We ran PBE0 with 32% exact exchange on rubidium hexachloroplumbate (Rb2PbCl6) (Fm-3m, No. 225) (share: 32) and found that its PBE0 gap (32% EXX) is 3.55 eV.